Crystal, System, Functional, Remark, Quadrupole coupling C_Q of ¹⁷O [MHz], Field-gradient asymmetry η
InGaZnO4 in a low-density amorphous state at 5.24 g/cm³, "O atom (neighbours Zn at 1.90 Å (which has 4 O), In at 2.08 Å (4 O), In at 2.18 Å (5 O); 2.62 Å from the defect) at interstitial H (charge -1; as H on metal; nearest metals In at 1.9 Å, In at 2.1 Å, Ga at 3.1 Å, Ga at 3.1 Å and Zn at 3.4 Å)", r2SCAN, "such values missed their lab check; a learned potential made the glass; usually not the lowest form at this charge; the sign means little, as η is near 1", -4.18, 0.94